Computed values

FeTeS (space group P21/c), (010) surface, 11.8 Å film by PBE (remark: doubtful) => density of states N(E) averaged over approximately E$_F$ ± 0.2 eV 0.663 states/eV per atom
ThCr2Si2-type BaZn$_2$As$_2$ by PBEsol (remark: doubtful) => density of states N(E) averaged over approximately E$_F$ ± 0.2 eV 0.055 states/eV per atom
MgCdZn$_2$Te$_4$ (space group Cm) by HSE06@PBE => theoretical smallest valence-to-conduction band gap at the same k-point 1.873 eV
Heusler LiAg$_2$In (space group Fm$\bar{3}$m) by PBEsol (remark: doubtful) => density of states N(E) averaged over approximately E$_F$ ± 0.4 eV 0.294 states/eV per atom